Calculations on monoclinic HfSn3S7Se [Pm, No. 6] with optB88-vdW yield a bulk modulus of 34 GPa.

With PET-MAD-S 1.6 (machine-learned potential), we obtain for WGe2SiO8 [Cmm2] a bulk modulus of 231 GPa.

Calculations on tetragonal NaLiLa2Se4 [P4/mmm, No. 123] with PET-OMAD-S (machine-learned potential) yield a bulk modulus of 46 GPa.

Calculations on trigonal Cd3Hg3SSe5 [P3m1, No. 156] with Stillinger-Weber (force field) yield a bulk modulus of 54 GPa.

With GGA-PBEsol, we obtain for LuNbO4 [P21] a bulk modulus of 168 GPa.

With SevenNet-l3i5 (machine-learned potential), we obtain for Hf2CN [P4/mmm] a bulk modulus of 259 GPa.

Calculations on B2 HfRu [Pm-3m] with GGA-PBEsol (remark: doubtful) yield a bulk modulus of 217 GPa.

Calculations on ZrTiSi2 [Pmmm] with GGA-PBEsol yield a bulk modulus of 134 GPa.

Calculations on 2H-NbS2 [P6_3/mmc, No. 194] with rVV10 yield a bulk modulus of 52 GPa. As measured, NbS2 (phase not stated) has a bulk modulus of 57 GPa.

Calculations on Nb6InSn [Pm-3] with MACE-MPA-0 (machine-learned potential) yield a bulk modulus of 122 GPa.

With BLYP, we obtain for tetragonal Tl2BrI [P4/mmm, No. 123] a bulk modulus of 14 GPa.

Calculations on tetragonal RbCs4I3Br2 [P4/mmm, No. 123] with PET-MAD-S 1.6+D3(BJ) (machine-learned potential) yield a bulk modulus of 14 GPa.